At the r2SCAN+rVV10 level, In₂SeS₂ (space group P3̄m1) shows a ρ_calc of 5.24 g/cm³, an E_compound − E_competing phases of 35 meV per atom and a crystal binding energy relative to isolated atoms of 3.53 eV/atom.
At the r2SCAN+U level, WMoO₆ (space group Pc) shows a V/N of 13.3 Å³/atom.
According to DFT-r2SCAN, NaCaTi2W2FeCo3As6 (space group Pm) has a V/N of 17.2 Å³/atom.
At the DFT-r2SCAN level, Y₄Rh₇As₆ (space group Im3̄m) shows an elastic shear modulus of 64 GPa and a Young's modulus E of 168 GPa.
At the r2SCAN+D4 level, HgS (space group Pnma) shows an E_f of -0.22 eV/atom. Experimentally, HgS (α, P3121) has a formation enthalpy of -58 kJ/mol, or -0.301 eV/atom.
At the DFT-r2SCAN level, CuAu-ordered GaAlN₂ (temperature: 300, grain: 20) shows a r2SCAN-BTE phonon thermal conductivity at 300 K, maximised over all directions of 158.49 W/m-K, a direction-averaged phonon thermal conductivity of the isotopically pure crystal at 300 K from the Boltzmann transport equation with r2SCAN of 154.79 W/m-K, a relative weight of four-phonon processes in the scattering of heat-conducting phonons at 300 K (r2SCAN Boltzmann transport) of 2.1 %, a phonon MFP at 50% of cumulative κL at 300 K from the Boltzmann transport equation with r2SCAN of 326.0 nm, a lattice thermal conductivity along the a axis at 300 K from the Boltzmann transport equation with r2SCAN of 158.49 W/m-K and a b-axis lattice thermal conductivity at 300 K from the Boltzmann transport equation with r2SCAN of 158.49 W/m-K.
According to r2SCAN+U, TlCuO (space group P4/nmm) has a ρ_calc of 7.89 g/cm³.
According to r2SCAN+U, Ba₆Fe₄Ga₂Si₃O₂₁ (space group P2) has a net magnetic moment μ of 0.00 μB/atom.
At the DFT-r2SCAN level, MgTaVCoIr₂Sb₃ (space group Pna2₁) shows a ρ_calc of 11.16 g/cm³, an E_compound − E_competing phases of 364 meV per atom, a crystal binding energy relative to isolated atoms of 4.70 eV/atom and an electronic density of states at the Fermi level N(EF) of 0.24 per eV per atom.
At the r2SCAN+U with independent particles and r2SCAN+U's gap, where absorption reaches 1 per μm level, CdMnO₃ (space group Pnma) (remark: by direct transitions alone, 0.29 eV above the indirect gap) shows an absorption onset (α = 1 μm⁻¹) of 0.87 eV.
According to DFT-r2SCAN, Ta6W (space group Cmmm) has a net magnetic moment μ of 0.00 μB/atom.
At the DFT-r2SCAN level, NaGa2(N3)N2 (space group Cmc21) shows a V/N of 12.2 Å³/atom.
According to DFT-r2SCAN, Rb2WO3(TeO3) (space group R3m) has a net magnetic moment μ of 0.00 μB/atom.
At the r2SCAN+rVV10 level, YAg₃Te₃ (space group R3m) shows an E_f of -0.59 eV/atom.
At the DFT-r2SCAN level, MnPtBe (space group I4mm) shows a B0 of 144 GPa.
At the DFT-HSE06 level, (NF3)2·HF (space group C2) shows a computed smallest valence-to-conduction band separation at the same k-point of 8.74 eV.
According to DFT-r2SCAN, Ba₃Sr₃Au₄Al₄O₁₀ (space group R3) has a net magnetic moment μ of 0.00 μB/atom.
At the DFT-HSE06 level, Hf4Zr6Rh9AuSn2Bi8 (space group P-4) shows a computed energy band gap of 1.21 eV.
At the DFT-r2SCAN level, GeSi (space group P2₁) shows a ρ_calc of 3.92 g/cm³, an E_compound − E_competing phases of 8 meV per atom and a crystal binding energy relative to isolated atoms of 4.26 eV/atom.
At the DFT-r2SCAN level, a (112)-oriented surface of ZrCdTl₆ (space group P4/mmm) shows an electron work function of 3.85 eV.
According to Ziman's formula (on r2SCAN's electron-phonon coupling, with PBEsol's spin-orbit correction), Cu₄TeS₃ (space group I4̄2m) (spin-orbit: if heavy) has a phonon-limited TCR at 300 K (r2SCAN, including any SOC correction) of 0.359 % per K.
At the DFT-r2SCAN level, Sn(PF6)2 (space group Fd-3m) shows a ΔEQ(¹¹⁹Sn) of 0.03 mm/s.
At the DFT-r2SCAN level, LiDy₂NbO₆ (space group R3) shows a V/N of 12.7 Å³/atom.
At the r2SCAN+rVV10 level, the (110) surface of CsNaY3(O2)F9 (space group P1) shows a γ_surf of 0.57 J m⁻².